Computed values

According to GGA-PBE, BaSrCoNiO5 in Pmmm, no. 47 (4 GPa) has a magnetization M of 0.47 μ_B/atom.

At the DFT-LDA level, Fe6PtAg in P4/mmm shows a magnetization M of 1.89 μ_B/atom.

According to LAK, V2SeTe in C2/m, no. 12 has a magnetization M of 0.94 μ_B/atom.

At the GGA-PBE level, CrN in I4/mmm, no. 139 (shear strain of +0.75% between the [110] and [001] directions) shows a magnetization M of 0.00 μ_B/atom.

At the WC level, TiCo in Pm-3m, no. 221 shows a magnetization M of 0.33 μ_B/atom.

According to GGA-PBEsol, VNb2TaO8 in P2/m, no. 10 (under biaxial strain of -1% in the (100) plane) has a magnetization M of 0.19 μ_B/atom.

According to GGA-PBEsol, KFeO2 in Fd-3m, no. 227 (remark: not the ground state) has a magnetization M of 0.70 μ_B/atom.

According to r2SCAN meta-GGA, BaCdVO4 in I4mm, no. 107 has a magnetization M of 0.14 μ_B/atom.

At the GGA-PBE level, Nb2MnNi6As4 in Pmn21, no. 31 shows a magnetization M of 0.00 μ_B/atom.

At the r2SCAN meta-GGA level, Be3MnAu3Hg in R3 shows a magnetization M of 0.00 μ_B/atom.

According to rSCAN, La2AlRuO6 in R-3 has a magnetization M of 0.10 μ_B/atom.

According to GGA-PBEsol, NbW3CrN5 in P3m1 (-0.5% biaxial strain in the (0001) plane) has a magnetization M of 0.05 μ_B/atom.

According to DFT-LDA, V2O2Se in I41md, no. 109 (3 GPa) has a magnetization M of 0.28 μ_B/atom.

According to r2SCAN meta-GGA, CaMnAsBi in I4/mmm (+4.5% biaxial strain in the (001) plane, other dimensions held) has a magnetization M of 0.00 μ_B/atom.

At the PBE+U level, Sr4V2AgO9 in Fmm2 shows a magnetization M of 0.07 μ_B/atom.

At the GGA-PBEsol level, CeRu2Si2 in I4/mmm shows a magnetization M of 0.06 μ_B/atom.